Simulation summary

crystal & symmetry & case & theory & result \\
\hline
YFe$_5$Ga$_7$ & Imm2, orthorhombic & - & r2SCAN meta-GGA & resistivity–mean free path product along the worst axis 23.8 ×10⁻¹⁶ Ω m²; spin polarization P of the electric current 53 % \\
KNaLaTaO5 & P4/nmm & - & r2SCAN shifted to the HSE06 gap & static refractive index n(0) 1.83; ε$_∞$ 3.36; refractive index n (λ = 589 nm) 1.86; long-wavelength birefringence 0.006; birefringence Δn at 589 nm 0.009; Abbe's number 42 \\
YRh$_4$In$_3$ & P4/mmm, tetragonal & - & r2SCAN meta-GGA & volume-specific absorption cross-section σ$_{abs}$/V of a small sphere in H₂O (400–700 nm) 15 μm²/μm³; volume-specific absorption cross-section σ$_{abs}$/V of a small sphere in H₂O (700–1350 nm) 4.8 μm²/μm³ \\
Tl$_3$Sr$_2$BiO$_8$ & R3m, rhombohedral & - & r2SCAN shifted to the HSE06 gap & static refractive index n(0) 2.21; ε$_∞$ 4.86; refractive index n (λ = 589 nm) 2.39; long-wavelength birefringence 0.046; birefringence Δn at 589 nm 0.033; threshold energy for direct absorption of 1 per micrometer 2.45 eV \\
La$_3$ZnGe$_3$ & Imm2, orthorhombic & - & r2SCAN meta-GGA & elastic stiffness constant C$_{11}$ 135 GPa; elastic stiffness constant C$_{12}$ 47.1 GPa; elastic stiffness constant C$_{13}$ 30.4 GPa; elastic stiffness constant C$_{22}$ 111 GPa; elastic stiffness constant C$_{23}$ 39.6 GPa; elastic stiffness constant C$_{33}$ 136 GPa \\
La$_3$IrPd$_2$Sn$_3$ & P-62m, hexagonal & - & r2SCAN meta-GGA & enthalpy of formation -0.97 eV atom⁻¹ \\
CaNiF$_4$ & C2/c, monoclinic & - & r2SCAN+U & enthalpy of formation -3.23 eV atom⁻¹ \\
Ba$_4$BiSbAt$_2$ & P2/m, monoclinic & 121Sb Mössbauer effect & r2SCAN+rVV10 & Sb Mössbauer isomer shift with respect to InSb 1.14 mm/s; Sb quadrupole coupling constant -1.99 mm/s; EFG tensor eigenvalue V$_{zz}$ for Sb 4.54 ×10²¹ V/m²; η of the EFG at Sb 0.08 \\
Ca$_2$Pd$_3$AuSn$_4$ & P-4m2, tetragonal & - & r2SCAN meta-GGA & real part of the dielectric function at 633 nm -11; imaginary relative permittivity (2nk) at 633 nm 9.7 \\
SrMgPt4 & F-43m & - & r2SCAN meta-GGA & EFG tensor eigenvalue V$_{zz}$ for Sr 0.00 ×10²¹ V/m²; EFG tensor eigenvalue V$_{zz}$ for Mg 0.00 ×10²¹ V/m² \\
BaPt3P3 & Pm-3n & - & r2SCAN meta-GGA & 5p orbital population per Ba atom (occupied states) 6.0; DOS-weighted average of E − E$_F$ over occupied Ba 5p states -13.48 eV; 5d orbital population per Pt atom (occupied states) 8.8; DOS-weighted average of E − E$_F$ over occupied Pt 5d states -4.15 eV; 3p orbital population per P atom (occupied states) 3.7; DOS-weighted average of E − E$_F$ over occupied P 3p states -4.43 eV \\
Ba$_9$La$_2$S$_{12}$ & C2/m, monoclinic & - & r2SCAN+rVV10 & electron effective mass along b 0.52 mₑ; electron m* at 3° relative to the a axis 0.53 mₑ; electron effective mass m$_e$* at 3° from the (001) normal 0.60 mₑ \\
sodalite-type Mg$_4$P$_6$N$_{12}$S & - & - & r2SCAN meta-GGA & 3p orbital population per P atom (occupied states) 1.4; barycentre of the filled part of the P 3p band referenced to the valence band edge E$_v$ -6.48 eV; 2p orbital population per N atom (occupied states) 4.5; barycentre of the filled part of the N 2p band referenced to the valence band edge E$_v$ -3.10 eV; 3p orbital population per S atom (occupied states) 5.5; barycentre of the filled part of the S 3p band referenced to the valence band edge E$_v$ -1.16 eV \\
Hg3Se2S & Cmc21 & - & HSE06 hybrid DFT & theoretical energy gap 0.07 eV \\
ScZr2Cu & Immm & - & r2SCAN meta-GGA & unscreened plasma energy of the conduction electrons 4.19 eV; lowest principal unscreened plasma frequency 3.22 eV; energy of the lowest-lying plasmon 14.07 eV; plasmonic figure of merit −ε′/ε″ at 633 nm 0.19; opaque-surface solar absorptance α$_{sol}$ 40 %; T$_{lum}$ (film thickness 10 nm) 23 % \\
TaV$_2$W$_3$ & P4/mmm, tetragonal & - & r2SCAN meta-GGA & elastic stiffness constant C$_{11}$ 370 GPa; elastic stiffness constant C$_{12}$ 197 GPa; elastic stiffness constant C$_{13}$ 199 GPa; elastic stiffness constant C$_{33}$ 377 GPa; elastic stiffness constant C$_{44}$ 46.1 GPa; elastic stiffness constant C$_{66}$ 50.0 GPa \\